{"formula": "inward migration of sulfur at the stepped (211) surface of rhodium", "case": "1.4 S/nm², most stable surface site → most stable subsurface site within the top 2.15 Å", "xc": "rev-vdW-DF2", "remark": "not checked against measurements; rough, as the saddle is mainly a motion of other atoms; the saddle leads to a state with a displaced host atom", "ZPE correction to Ea [eV]": 0, "pre-exp. factor (300 °C) [s⁻¹]": 3.1e+12}